When Ba4SrZn5 in P4/mmm is calculated with PBEsol, the lowest optical-branch frequency at the BZ center (negative for an imaginary mode) is 31.41 1/cm. When Ag2Te3 in Immm is calculated with PET-OMAD-S (machine-learned potential), the lowest optical-branch frequency at the BZ center (negative for an imaginary mode) is 17.30 1/cm. When hexagonal MoCo5 in P-62m is calculated with PBEsol, the lowest optical-branch frequency at the BZ center (negative for an imaginary mode) is 177.3 1/cm. We ran PBEsol on orthorhombic BaCu2HfSe4 in I222 and found that its lowest optical-branch frequency at the BZ center (negative for an imaginary mode) is -33.63 1/cm. When monoclinic Fe5Rh in C2/m is calculated with PBEsol, the lowest optical-branch frequency at the BZ center (negative for an imaginary mode) is 156.9 1/cm. We ran PBEsol on tetragonal Sc3AuGa2 in P4/mmm and found that its lowest optical-branch frequency at the BZ center (negative for an imaginary mode) is 72.56 1/cm. When tetragonal RuIr2Co in I4/mmm is calculated with PBEsol, the lowest optical-branch frequency at the BZ center (negative for an imaginary mode) is 142.0 1/cm. When tetragonal BiTeS2O in P4/nmm is calculated with PBEsol, the lowest optical-branch frequency at the BZ center (negative for an imaginary mode) is 31.56 1/cm.